DFT results

- α-cristobalite SiO2(101) with 4.9 single silanols per nm², reaction O-Sn(NMe2)3* + H2S → O-Sn(NMe2)2(SH)* + HNMe2 (co-reactant's ligand exchange; following O-H* + Sn(NMe2)4 → O-Sn(NMe2)3* + HNMe2; the grafted Sn is bonded to one O of the surface), 1.63 nm² cell: r2SCAN+rVV10 zero-point correction to the activation barrier (from an intermediate) -0.01 eV, zero-point energy correction to the transition-state energy relative to the separated reactants 0.18 eV, ΔZPE of adsorption prior to reaction 0.08 eV, reaction zero-point energy change ΔZPE (infinitely separated reactants to infinitely separated products) 0.13 eV